Simulation summary

ScF3(100) at its sixfold site, ligand transfer F* + HCl → Cl* + HF, which hands Cl to a top Sc atom (originally bonded to 6 F), 1.62 nm² cell by transition-state theory on ωB97M-V//r2SCAN+rVV10 (remark: r2SCAN+rVV10 missed its lab check on barriers; a barrierless path may exist; a higher saddle may lie on the way; a lower path may exist; the products lie above the transition state) -> log10 of the rate of crossing the barrier in s⁻¹ (from the gas at 1 Torr, per free site, 250 °C) 4.5, log10 of the rate of crossing the barrier in s⁻¹ (from the gas at 1 Torr, per free site, 350 °C) 4.1, log10 of the rate constant of crossing the barrier in s⁻¹ (from the adsorbed state, 150 °C) 11.0, log10 of the rate constant of crossing the barrier in s⁻¹ (from the adsorbed state, 250 °C) 11.2, log10 of the rate constant of crossing the barrier in s⁻¹ (from the adsorbed state, 350 °C) 11.3
bare silicon (111) surface, 2×2 adatom–rest-atom reconstruction, etch step CH3F(g) → CH3 (on 1 Si) + F (on 1 Si) (CH3F breaking its C-F bond), surface area of 1.54 nm² per cell by transition-state theory on rev-vdW-DF2//r2SCAN+rVV10 (remark: not checked against measurements) -> log10 of the rate of crossing the barrier in s⁻¹ (from the gas at 1 Torr, per free site, 25 °C) -4.6, log10 of the rate of crossing the barrier in s⁻¹ (from the gas at 1 Torr, per free site, 250 °C) -1.8, log10 of the rate of crossing the barrier in s⁻¹ (from the gas at 1 Torr, per free site, 600 °C) -0.1, log10 of the rate constant of crossing the barrier in s⁻¹ (from the adsorbed state, 25 °C) 1.2, log10 of the rate constant of crossing the barrier in s⁻¹ (from the adsorbed state, 250 °C) 5.3, log10 of the rate constant of crossing the barrier in s⁻¹ (from the adsorbed state, 600 °C) 7.5
bare (110)-oriented GaAs substrate, etch step *AsH + HF(g) → F (on 1 Ga) + *AsH-H (HF splitting its H-F bond; once the site has reacted with 1 HF), simulation cell of 1.35 nm² by transition-state theory on RPBE//r2SCAN+rVV10 (remark: not checked against measurements) -> log10 of the rate of crossing the barrier in s⁻¹ (from the gas at 1 Torr, per free site, 250 °C) -3.1, log10 of the rate of crossing the barrier in s⁻¹ (from the gas at 1 Torr, per free site, 600 °C) -0.6, log10 of the rate constant of crossing the barrier in s⁻¹ (from the adsorbed state, 25 °C) -4.6, log10 of the rate constant of crossing the barrier in s⁻¹ (from the adsorbed state, 250 °C) 3.1, log10 of the rate constant of crossing the barrier in s⁻¹ (from the adsorbed state, 600 °C) 7.3
hydrogen-terminated germanium (111) with one Ge-H bond per top-layer atom, etch step (*Ge)SiH2Cl + HCl(g) → *GeH + SiH2Cl2(g) (HCl breaking the last Si-Ge back bond), simulation cell of 1.25 nm² by transition-state theory on HSE06-D3(BJ)//r2SCAN+rVV10 (remark: r2SCAN+rVV10 missed its lab check on barriers) -> log10 of the rate of crossing the barrier in s⁻¹ (from the gas at 1 Torr, per free site, 25 °C) -18.9, log10 of the rate of crossing the barrier in s⁻¹ (from the gas at 1 Torr, per free site, 250 °C) -9.7, log10 of the rate of crossing the barrier in s⁻¹ (from the gas at 1 Torr, per free site, 600 °C) -4.7, log10 of the rate constant of crossing the barrier in s⁻¹ (from the adsorbed state, 25 °C) -13.6, log10 of the rate constant of crossing the barrier in s⁻¹ (from the adsorbed state, 250 °C) -2.9
β-Si3N4(0001) surface with 6.0 OH groups and 6.0 NH groups per nm², etch step (*N)2Si(OH)2 + H2O(g) → (*N)Si(OH)3 + *NH (H2O breaking the Si-N back bond; once the site has reacted with 1 H2O; the site also has a dative bond to *NH2), simulation cell of 1.50 nm² by transition-state theory on r2SCAN+rVV10 (remark: this method missed its lab check on barriers; a higher saddle may lie on the way; includes the relief of any strain from the step before; the surface is metastable, as it has a lower form) -> log10 of the rate of crossing the barrier in s⁻¹ (from the gas at 1 Torr, per free site, 250 °C) -2.9, log10 of the rate of crossing the barrier in s⁻¹ (from the gas at 1 Torr, per free site, 600 °C) -1.0, log10 of the rate constant of crossing the barrier in s⁻¹ (from the adsorbed state, 25 °C) -7.1, log10 of the rate constant of crossing the barrier in s⁻¹ (from the adsorbed state, 250 °C) 1.3, log10 of the rate constant of crossing the barrier in s⁻¹ (from the adsorbed state, 600 °C) 5.7
hydroxylated α-Al2O3(0001), with 15.3 bridging OH per nm², reaction O-H* + SiI4 → O-SiI3* + HI (first ligand exchange), 1.37 nm² cell by transition-state theory on HSE06-D3(BJ)//r2SCAN+rVV10 (remark: r2SCAN+rVV10 missed its lab check on barriers) -> log10 of the rate of crossing the barrier in s⁻¹ (from the gas at 1 Torr, per free site, 100 °C) -4.6, log10 of the rate of crossing the barrier in s⁻¹ (from the gas at 1 Torr, per free site, 200 °C) -3.5, log10 of the rate of crossing the barrier in s⁻¹ (from the gas at 1 Torr, per free site, 300 °C) -2.8, log10 of the rate of crossing the barrier in s⁻¹ (from the gas at 1 Torr, per free site, 400 °C) -2.3, log10 of the rate constant of crossing the barrier in s⁻¹ (from the adsorbed state, 100 °C) -3.5, log10 of the rate constant of crossing the barrier in s⁻¹ (from the adsorbed state, 200 °C) 0.0
Ge(001)-(2×1):H, reaction GaCl3(g) + H* → GaCl2* + HCl(g) (exchange with a surface group; the two bonds swap partners) at a surface Sn atom next to Ge, A = 2.56 nm² per surface cell by transition-state theory on ωB97M-V//r2SCAN+rVV10 (remark: not checked against measurements) -> log10 of the rate of crossing the barrier in s⁻¹ (from the gas at 1 Torr, per free site, 300 °C) -2.6, log10 of the rate of crossing the barrier in s⁻¹ (from the gas at 1 Torr, per free site, 400 °C) -1.9, log10 of the rate of crossing the barrier in s⁻¹ (from the gas at 1 Torr, per free site, 500 °C) -1.3, log10 of the rate constant of crossing the barrier in s⁻¹ (from the adsorbed state, 300 °C) 1.5, log10 of the rate constant of crossing the barrier in s⁻¹ (from the adsorbed state, 400 °C) 3.3, log10 of the rate constant of crossing the barrier in s⁻¹ (from the adsorbed state, 500 °C) 4.6
α-cristobalite SiO2(101) at a hydroxyl coverage of 4.9 nm⁻² (one OH per silanol Si), reaction Ta-O-H* + InMe3 → Ta-O-InMe2* + CH4 (next cycle's ligand exchange; following O-H* + TaCl5 → O-TaCl4* + HCl and then O-TaCl4* + H2O → O-TaCl3(OH)* + HCl and then O-TaCl3(OH)* + H2O → O-TaCl2(OH)2* + HCl and then O-TaCl2(OH)2* + H2O → O-TaCl(OH)3* + HCl and then O-TaCl(OH)3* + H2O → O-Ta(OH)4* + HCl; the grafted Ta is bonded to one O and one OH of the surface), in-plane supercell area of 1.63 nm² by transition-state theory on HSE06-D3(BJ)//r2SCAN+rVV10 with a ωB97M-V cluster correction (remark: r2SCAN+rVV10 missed its lab check on barriers) -> log10 of the rate of crossing the barrier in s⁻¹ (from the gas at 1 Torr, per free site, 400 °C) 3.9, log10 of the rate constant of crossing the barrier in s⁻¹ (from the adsorbed state, 100 °C) 7.6, log10 of the rate constant of crossing the barrier in s⁻¹ (from the adsorbed state, 200 °C) 8.5, log10 of the rate constant of crossing the barrier in s⁻¹ (from the adsorbed state, 300 °C) 9.2, log10 of the rate constant of crossing the barrier in s⁻¹ (from the adsorbed state, 400 °C) 9.6
(NH2 + H)/GaN(10-10) at a coverage of one NH2 on each surface Ga and one H on each surface N, reaction N-Ga(NMe2)2* + NH3 → N-Ga(NH2)(NMe2)* + HNMe2 (co-reactant's ligand exchange; following N-H* + Ga(NMe2)3 → N-Ga(NMe2)2* + HNMe2; the grafted Ga is bonded to one NH and one NH2 of the surface), in-plane supercell area of 0.99 nm² by transition-state theory on rev-vdW-DF2//r2SCAN+rVV10 (remark: r2SCAN+rVV10 missed its lab check on barriers; a higher saddle may lie on the way; the products lie above the transition state) -> log10 of the rate of crossing the barrier in s⁻¹ (from the gas at 1 Torr, per free site, 100 °C) 0.8, log10 of the rate of crossing the barrier in s⁻¹ (from the gas at 1 Torr, per free site, 200 °C) 1.1, log10 of the rate of crossing the barrier in s⁻¹ (from the gas at 1 Torr, per free site, 300 °C) 1.3, log10 of the rate of crossing the barrier in s⁻¹ (from the gas at 1 Torr, per free site, 400 °C) 1.4, log10 of the rate constant of crossing the barrier in s⁻¹ (from the adsorbed state, 100 °C) 3.5, log10 of the rate constant of crossing the barrier in s⁻¹ (from the adsorbed state, 200 °C) 5.3
OH-terminated 4H-SiC(0001) (one OH per surface Si), reaction O-H* + WF6 → O-WF5* + HF (first ligand exchange), A = 0.98 nm² per surface cell by transition-state theory on HSE06-D3(BJ)//r2SCAN+rVV10 with a ωB97M-V cluster correction (remark: r2SCAN+rVV10 missed its lab check on barriers; a lower path may exist; on the hexagonally stacked one of this polytype's two terraces) -> log10 of the rate of crossing the barrier in s⁻¹ (from the gas at 1 Torr, per free site, 100 °C) -8.1, log10 of the rate of crossing the barrier in s⁻¹ (from the gas at 1 Torr, per free site, 200 °C) -6.5, log10 of the rate of crossing the barrier in s⁻¹ (from the gas at 1 Torr, per free site, 300 °C) -5.3, log10 of the rate of crossing the barrier in s⁻¹ (from the gas at 1 Torr, per free site, 400 °C) -4.5, log10 of the rate constant of crossing the barrier in s⁻¹ (from the adsorbed state, 100 °C) -1.0, log10 of the rate constant of crossing the barrier in s⁻¹ (from the adsorbed state, 200 °C) 1.4
hydroxylated monoclinic HfO2(-111), with 2.3 terminal OH and 2.3 bridging OH per nm², reaction O-Co(C5H5)* + H2O → O-Co(OH)* + CpH (co-reactant's ligand exchange; following O-H* + CoCp2 → O-Co(C5H5)* + CpH; the grafted Co is bonded to two O of the surface), 1.31 nm² cell by transition-state theory on HSE06-D3(BJ)//r2SCAN+rVV10 (remark: r2SCAN+rVV10 missed its lab check on barriers; a spin crossing wasn't calculated; the barrier may be largely the molecule's release from another site; the products lie above the transition state) -> log10 of the rate of crossing the barrier in s⁻¹ (from the gas at 1 Torr, per free site, 300 °C) 1.7, log10 of the rate of crossing the barrier in s⁻¹ (from the gas at 1 Torr, per free site, 400 °C) 1.7, log10 of the rate constant of crossing the barrier in s⁻¹ (from the adsorbed state, 100 °C) -3.8, log10 of the rate constant of crossing the barrier in s⁻¹ (from the adsorbed state, 200 °C) -0.3, log10 of the rate constant of crossing the barrier in s⁻¹ (from the adsorbed state, 300 °C) 2.0, log10 of the rate constant of crossing the barrier in s⁻¹ (from the adsorbed state, 400 °C) 3.6
slab of Si0.5Ge0.5(100) with OH and H bonded to the Si and Ge atoms of each dimer, respectively, on alternating sides of the row, etch step (*GeH)(*Si)2Si(OH) + HCl(g) → (*GeH)(*Si)2SiCl + H2O(g) (HCl replacing OH), Si site with initial bond lengths Si–O 1.66 Å, Si–Si 2.35 and 2.36 Å, Si–Ge 2.47 Å, cleavage of the 1.66 Å bond, 1.22 nm² surface cell by transition-state theory on RPBE//r2SCAN+rVV10 (remark: r2SCAN+rVV10 missed its lab check on barriers; one random arrangement of the alloy) -> log10 of the rate of crossing the barrier in s⁻¹ (from the gas at 1 Torr, per free site, 25 °C) -12.9, log10 of the rate of crossing the barrier in s⁻¹ (from the gas at 1 Torr, per free site, 250 °C) -6.4, log10 of the rate of crossing the barrier in s⁻¹ (from the gas at 1 Torr, per free site, 600 °C) -2.8
bare α-MoO3(010), etch step F2(g) → F (near the surface, with no covalent bond to it) + F (on 1 Mo) (F2 breaking its F-F bond), 1.29 nm² cell by transition-state theory on rev-vdW-DF2//r2SCAN+rVV10 (remark: not checked against measurements; the slab may be too thin) -> log10 of the rate of crossing the barrier in s⁻¹ (from the gas at 1 Torr, per free site, 25 °C) -7.6, log10 of the rate of crossing the barrier in s⁻¹ (from the gas at 1 Torr, per free site, 250 °C) -3.3, log10 of the rate of crossing the barrier in s⁻¹ (from the gas at 1 Torr, per free site, 600 °C) -0.8
InP(100)-(2×2), ending in P dimers with one H each, etch step *PH + HCl(g) → Cl (on 2 In) + *PH-H (HCl splitting its H-Cl bond), 1.39 nm² cell by transition-state theory on rev-vdW-DF2//r2SCAN+rVV10 (remark: not checked against measurements) -> log10 of the rate of crossing the barrier in s⁻¹ (from the gas at 1 Torr, per free site, 25 °C) -0.1, log10 of the rate of crossing the barrier in s⁻¹ (from the gas at 1 Torr, per free site, 250 °C) 1.3, log10 of the rate of crossing the barrier in s⁻¹ (from the gas at 1 Torr, per free site, 600 °C) 2.1, log10 of the rate constant of crossing the barrier in s⁻¹ (from the adsorbed state, 25 °C) 3.6, log10 of the rate constant of crossing the barrier in s⁻¹ (from the adsorbed state, 250 °C) 7.3, log10 of the rate constant of crossing the barrier in s⁻¹ (from the adsorbed state, 600 °C) 9.3
amorphous Si2N2O surface bearing 1.7 NH2 groups, 3.4 OH groups and 3.4 NH groups per square nanometer, etch step (*N)(*O)2Si(NH2) + H2O(g) → (*O)2Si(NH2)(OH) + *NH (H2O breaking the Si-N back bond), cleavage of the 1.72 Å bond of the Si initially coordinated by O at 1.63 and 1.64 Å and N at 1.71 and 1.72 Å, cell area 1.18 nm² by transition-state theory on r2SCAN+rVV10 (remark: this method missed its lab check on barriers; a higher saddle may lie on the way; its edge-sharing tetrahedra may be unusually reactive; one patch of a glass that a learned potential made; one site of one small amorphous model; the surface is metastable, as it has a lower form) -> log10 of the rate of crossing the barrier in s⁻¹ (from the gas at 1 Torr, per free site, 250 °C) -4.8, log10 of the rate of crossing the barrier in s⁻¹ (from the gas at 1 Torr, per free site, 600 °C) -2.1, log10 of the rate constant of crossing the barrier in s⁻¹ (from the adsorbed state, 25 °C) -12.9, log10 of the rate constant of crossing the barrier in s⁻¹ (from the adsorbed state, 250 °C) -2.0, log10 of the rate constant of crossing the barrier in s⁻¹ (from the adsorbed state, 600 °C) 3.8
hydroxyl-covered β-Ga2O3(010) surface bearing 5.8 terminal and 5.8 bridging OH groups nm⁻², reaction OH* + EtOH → OEt* + H2O (surface group's replacement), A = 1.37 nm² per surface cell by transition-state theory on rev-vdW-DF2//r2SCAN+rVV10 (remark: not checked against measurements; the barrier may be largely the molecule's release from another site; the products lie above the transition state) -> log10 of the rate of crossing the barrier in s⁻¹ (from the gas at 1 Torr, per free site, 100 °C) 4.1, log10 of the rate of crossing the barrier in s⁻¹ (from the gas at 1 Torr, per free site, 200 °C) 3.4, log10 of the rate of crossing the barrier in s⁻¹ (from the gas at 1 Torr, per free site, 300 °C) 3.0, log10 of the rate of crossing the barrier in s⁻¹ (from the gas at 1 Torr, per free site, 400 °C) 2.7, log10 of the rate constant of crossing the barrier in s⁻¹ (from the adsorbed state, 100 °C) 5.6, log10 of the rate constant of crossing the barrier in s⁻¹ (from the adsorbed state, 200 °C) 7.2